Calculated properties

elementary step N$_2$H$_4$* → 2 NH$_2$* on an Ru(10$\bar{1}$5) slab with 1.8 EtCp/nm² precoverage, 1.69 nm² cell
functional: RPBE//rev-vdW-DF2
intrinsic activation energy of the surface step, from the adsorbed reactant: 0.13 eV
reverse activation energy relative to the separately adsorbed products: 2.79 eV

the reaction CH3OH* → CH3* + OH* on Ir(211) precovered with 1.8 CH2CHCH2 per nm², 1.09 nm² cell
functional: r²SCAN+rVV10//rev-vdW-DF2
remark: the same calculation in rev-vdW-DF2 missed its lab check on clean surfaces' barriers
intrinsic activation energy of the surface step, from the adsorbed reactant: 1.57 eV
reverse activation energy relative to the separately adsorbed products: 2.84 eV
TS energy vs. gas-phase reactant: 0.69 eV
change in apparent activation energy relative to the clean surface, both measured from the gas phase: 0.20 eV

*MoO$_2$I$_2$ → *MoOI$_2$ + *O on NH*-precovered Mo(110), 10.7 NH* nm⁻², 1.12 nm² cell
functional: rev-vdW-DF2
remark: this method missed its lab check on clean surfaces' barriers; the layer rearranges into a higher form than its reference, and a lower one may exist; the saddle has no imaginary mode on a rigid slab
intrinsic activation energy of the surface step, from the adsorbed reactant: 0.34 eV

reaction Rh(cod)(Cp)* → Rh(Cp)* + cod* on Rh(111) precovered with 10.2 H per nm², 1.57 nm² cell, cod: 1,5-cyclooctadiene
functional: RPBE//rev-vdW-DF2
remark: DFT didn't follow the whole path; the reactant is unbound in this method, so this means little
intrinsic activation energy of the surface step, from the adsorbed reactant: 1.97 eV